Simulation summary

HSE06-D3(BJ)//r2SCAN+rVV10 predicts that the reaction AlMe2(OiPr) → AlMe(OiPr)* + Me* (dissociative adsorption) on clean (-111) face of m-HfO₂ (1.31 nm² surface cell) (remark: not checked against measurements) has an adsorption energy before reaction (negative if bound) of -3.58 eV and a reaction energy (from the separated reactants to the product) of -3.32 eV.
GGA-PBEsol gives Janus monolayer SnSiS₂ of SnS type with Si–S in the top sublayer and Sn–S in the bottom sublayer (in a form that is relaxed from a start with the two planes slid opposite ways, and the metals close together between the chalcogens, on the polar form's lattice) (remark: not checked against measurements; the gap closes away from the polar form, so it's sensitive to the k-mesh) an energy relative to the polar form of -307.82 meV per 4-atom cell.
HSE predicts that an aluminum–vacancy defect pair (Al_{Zn}–V_{Zn}) in InGaZnO₄ (IGZO) (space group P2/m) (cation-ordered cell, M = 1 μB at charge 0, M = 0 μB at charge -1) (remark: one charge is never the lowest (negative U)) has a transition level above valence band (0/-1) of 0.84 eV and a transition level below conduction band (0/-1) of 2.18 eV.
HSE gives a Ga atom (bonded to 3 N at 1.87 to 1.89 Å and 1 H at 1.95 Å; bonded to the added H; 3.3 Å into the GaN from the interface at the N face (000-1) of GaN) at interstitial H (charge +1; 5.2 Å into the GaN from the interface at the N face (000-1) of GaN) in a stack of Si₃N₄/GaN (polar faces) (remark: one small model of the interface) an intrinsic-atomic-orbital (IAO) charge of Ga (ground state) of 0.87 e.
optB88-vdW//rev-vdW-DF2 predicts that Mo(acac)3 adsorbed on Mo(110) precovered with 8.0 CO per nm² (1.75 nm² cell, acac: acetylacetonate) (remark: the same calculation in rev-vdW-DF2 missed its lab check on clean surfaces) has an adsorption energy (negative if bound) of -3.37 eV and a change in adsorption energy from the clean surface (positive if weaker) of 3.13 eV.
r2SCAN with HSE06 band edges predicts that Nb on Si's site in HfSiO4 (space group I41/amd) (in the growth that favours it most, with chemical potentials relative to the elements of -1.35 eV for Nb and -2.27 eV for Si) (remark: not converged with the cell's size; an unsure finite-size correction; not checked against measurements) has a formation energy with Fermi level at valence band top (charge -4) of 27.89 eV.
RPBE//rev-vdW-DF2 gives detachment of PF₃ from surface-bound Rh(PF₃), with both PF₃ and Rh staying adsorbed, on Rh(100) (remark: this method puts whole depositions too far uphill; a ligand is bound by another atom than usual) a reaction energy (each species adsorbed separately) of -0.32 eV.
harmonic transition-state theory on RPBE//rev-vdW-DF2 gives CH₃CHC* → CH₂CHC* + H*, Al/Cu-terminated θ-CuAl₂(101) a log10 of the forward rate constant in s⁻¹ (200 °C) of -1.4, a log10 of the forward rate constant in s⁻¹ (300 °C) of 1.0, a log10 of the forward rate constant in s⁻¹ (400 °C) of 2.8 and a log10 of the backward rate constant in s⁻¹ (300 °C, per site at unit coverages) of 4.7.
r2SCAN+rVV10 gives one N atom on free-standing monolayer 1H-MoS2 with O in place of one S of the upper face (remark: r2SCAN+rVV10 missed the one such barrier measured) an energy relative to the free atom (at the transition state for passing through) of 0.44 eV, an energy relative to ½ N2 (at the transition state for passing through) of 5.22 eV and an energy relative to an adatom on the pristine sheet (at the transition state for passing through) of 1.56 eV.
r2SCAN on r2SCAN+rVV10 geometries gives a C atom (in CF; bonded to F, and to O and Al of the surface) of reacted CF2 (split into CF (on Al and O) and F (on Al)) on am-Al₂O₃ with a surface F concentration of 7.2 at./nm² (coverage = 0.90/nm2) (remark: one small patch, and a learned potential made the glass; the surface is metastable, as it has a lower form; other products may be lower; less sure, as electrons probably drifted into a level that the hole pulls down) a Bader charge of C (with the core hole, counting its charge) of 0.63 e and an adsorbate's gain of Bader electrons with the core hole (which overstates the charge transfer) of 1.10.
PBEsol on r2SCAN geometries gives the recoil ejection of B from the surface of free monolayer of h-BN (kick 50° from the outward normal at a random open azimuth to the B atom, which has 3 B-N bonds to the surface and is outermost, 4.06 nm² cell at 0 K) (remark: not checked against measurements) a frozen-atom removal energy (to take neutral B far away with every atom frozen) of 17.41 eV.
G0W0@ωB97X-D3(BJ)//ωB97X-D3(BJ) predicts that gaseous WOCl4(PMe3) (name: tetrachlorooxo(trimethylphosphine)tungsten) (remark: not checked against measurements) has a binding energy of occupied level 19 (counted from the highest, with levels of like energy grouped) of 14.7 eV, a binding energy of occupied level 20 (counted from the highest, with levels of like energy grouped) of 15.1 eV, a binding energy of occupied level 21 (counted from the highest, with levels of like energy grouped) of 15.9 eV, a binding energy of occupied level 22 (counted from the highest, with levels of like energy grouped) of 16.4 eV, a binding energy of occupied level 23 (counted from the highest, with levels of like energy grouped) of 18.9 eV and a binding energy of occupied level 24 (counted from the highest, with levels of like energy grouped) of 23.4 eV.